Calculated properties

[TM] Hf13Re2Te10 (space group P1, #1), close pair (remark: doubtful: it includes the strain energy of another functional's geometry): pair interaction energy (negative = attractive) = 1.444 eV
[DFT-PBEsol] BeCdSSe(11-20) surface (space group P3m1, #156), 17.1 Å film: ionization potential = 5.1 eV
[DFT (r2SCAN)] InGaAs2(11-20) surface (space group R-3m, #166), 7.7 Å film: surface energy σ = 0.4 J/m2
[DFT (r2SCAN)] V3W6Cr2(110) surface (space group C2/m, #12), 8.5 Å film: calculated energy gap = 0.0 eV